Computed values

Formula; Symmetry; Case; Method; Remark; Energy relative to the most stable terrace site [eV]
RuAl; Pm-3m, No. 221; adsorbed O* on the (110) facet, unreconstructed vicinal (5 4 -1) surface, steps along [1-11], 10.9 Å terraces, one O per 10.3 Å of step, O at the step bonded to 1 step-edge Al, 1 terrace Al and 1 step-edge Ru; RPBE on rescaled PBEsol geometries; not checked against measurements; -0.01